DFT results

| Compound | Space group | System | Theory | Remark | Result | lab value |
|---|---|---|---|---|---|---|
| VNbO4 | I4_1/a | (001) slab, film thickness 10.1 Å | HISS | - | electron affinity (EA) 3.7 eV | - |
| CaV3O8 | C2/m | - | vdW-DF2 | - | calculated band gap 0.0 eV | - |
| MnB4 | Pnnm | (010) surface, 16.0 Å film | PBEsol+DMFT | - | maximum dynamically screened moment of a d shell in the paramagnetic state 0.461 μ_B; maximum equal-time d-shell moment 1.941 μ_B; quasiparticle mass renormalization 1.731 | - |
| Sc2Fe3Cu | P63/mmc | - | r2SCAN+rVV10 | doubtful: it includes the strain energy of another functional's geometry | enthalpy of formation -0.1 eV per atom | - |
| KNaRu2O6 | C2/c | - | MACE-MPA-0 (machine-learned potential) | not the ground state; doubtful: it relaxed to a cell whose proportions differ from the given one's by over 8% | enthalpy of formation -1.3 eV per atom | - |
| CaHfO3 | R-3 | (0001) slab, film thickness 10.1 Å | DFT-r2SCAN | - | VBM depth below vacuum 4.3 eV | - |
| Mg3PdGa2Al3 | P-62m | (10-10) slab, film thickness 5.9 Å | DFT-PBEsol | - | electronic DOS in a window of about ±0.2 eV centered on the Fermi energy 0.413 states/eV per atom | - |
| AgAl6 | R-3m | (11-20) surface, 4.3 Å film | r2SCAN+D3(BJ)-ATM | - | electronic DOS in a window of about ±0.2 eV centered on the Fermi energy 0.420 states/eV per atom | - |
| Co4Pt3Ni | Immm | (010) slab, film thickness 5.6 Å | PBEsol+DMFT | - | calculated band gap 0.0 eV | - |
| Ag3In2Sn2 | C2/m | (001) surface, 9.6 Å film | DFT-r2SCAN | - | mean nearest-neighbour (NN) spacing 2.807 Å; vertical distance between the film's topmost and bottommost nuclei 7.736 Å; minimum nearest-neighbour distance 2.750 Å | - |
| Sr2AgAl | P21/m | (010) surface, 9.3 Å film | DFT-PBEsol | - | electron work function 2.9 eV | - |
| CsCl-type PdCu | - | Cr on the Cu site, 1 of 16 replaced | r2SCAN+rVV10 | - | substitution energy -0.2 eV | - |
| TiCu2 | - | (10-10)-oriented slab, approximately 7 Å thick | DFT-r2SCAN | - | electron work function 4.8 eV | - |
| La3Bi2S | P-3m1 | Se on the S site, 1 of 4 replaced | DFT-r2SCAN | - | substitution energy 0.2 eV | - |
| BaPt2P3 | P2_1/c | Co on the Pt site (site 1 of 3), 1 of 8 replaced | DFT-PBEsol | - | calculated energy separation between the highest filled and lowest empty states 0.000 eV | - |
| Sc2Te3 | C2/m | - | PET-MAD-S 1.6 (machine-learned potential) | - | lowest optical phonon frequency at Γ (imaginary shown as negative) 68.20 cm^-1 | - |
| SiC | - | P on the Si site in a sheet, 6.25% P-doped | WC | - | calculated maximum gap around the Fermi energy 1.829 eV; calculated energy separation between the highest filled and lowest empty states 0.165 eV | - |
| Sr2Cu4SnGe3 | P-4m2 | - | DFT (LDA) | - | electronic DOS in a window of about ±0.4 eV centered on the Fermi energy 0.402 states/eV per atom | - |
| Mg5S4Se | I4/mmm | (100) slab, film thickness 3.7 Å | DFT-r2SCAN | - | surface formation energy 0.7 J m⁻² | - |
| Pt4NiGa | Cmmm | (010) slab, film thickness 11.1 Å | PET-OMat-S (machine-learned potential) | - | surface formation energy 1.6 J m⁻² | - |
| CdZn5S5Se | Cm | neutral Se antisite on the S site (site 3 of 5), 36-atom host supercell | DFT-r2SCAN | - | mean radial displacement of the defect's first coordination shell (positive outward) 0.085 Å; maximum host-atom displacement Δr_max 0.086 Å | - |
| NiAsO4 | I4_1md | (110) slab, film thickness 13.2 Å | DFT-HSE06 | - | maximum local spin moment 1.120 μ_B | - |
| TiTa2Ge2 | P4/mbm | (100) slab, film thickness 10.1 Å | DFT-r2SCAN | - | electronic DOS in a window of about ±0.2 eV centered on the Fermi energy 0.713 states/eV per atom | - |
| NbVB | I4/mmm | - | DFT-HSE06 | - | calculated band gap 0.0 eV | - |
| Sc3NO3 | P2_1/m | (010) slab, film thickness 6.3 Å | DFT-r2SCAN | - | electron affinity (EA) 2.1 eV | - |
| BiO2 | C2/c | - | PBEsol+D3(BJ) | - | calculated band gap 1.2 eV | optical gap = 2.0 eV (monoclinic, powder, UV-Vis diffuse reflectance) |
| B-Ta2O5 | - | - | DFT (LDA) | - | calculated maximum gap around the Fermi energy 3.085 eV; calculated energy separation between the highest filled and lowest empty states 3.085 eV | Ta2O5 (phase not stated): band gap = 3.85 eV (crystalline) |
| Ga3Al3As4Sb2 | Pmm2 | neutral interstitial Al, pure-element reservoirs, 24-atom supercell | r2SCAN-L | - | E_f 2.9 eV | - |
| LiZrRhSn | F-43m | - | DFT-r2SCAN | - | unit-cell parameter a 6.442 Å; crystal density 7.945 g cm⁻³; mean nearest-neighbour (NN) spacing 2.790 Å; minimum nearest-neighbour distance 2.790 Å | - |
| Ga4TaNb3O16 | C2 | - | DFT-r2SCAN | - | enthalpy of mixing ΔH_mix from the P2/c end members GaTaO4 and GaNbO4 -0.165 meV per atom | - |
| Hg7Se3Te4 | Cm | Ga on the Hg site (site 6 of 7), 1 of 21 replaced | DFT-HSE06 | - | calculated energy separation between the highest filled and lowest empty states 0.000 eV | - |
| HfZrCTe | P-3m1 | Ti on the Hf site, 1 of 8 replaced | DFT-r2SCAN | - | unit-cell parameter a 3.532 Å; length of lattice vector c 13.15 Å; mean dopant-site bond length (CN = 3) 2.294 Å; change in average atomic volume -0.725 % | - |